Simulation summary

SrAgOF (P4/nmm, No. 129)
functional: GLLB-SC
theoretical direct band gap: 1.550 eV

LuGa₃O₆ (Cm, No. 8)
functional: DFT (r2SCAN)
theoretical direct band gap: 2.909 eV

CdCl₂, isolated sheet
functional: PBE0@PBE
theoretical direct band gap: 6.165 eV

HfSnO₄ (P4̄m2, No. 115), constrained to the HfTiO₄ lattice
functional: GW (G0W0@PBE)
theoretical direct band gap: 3.655 eV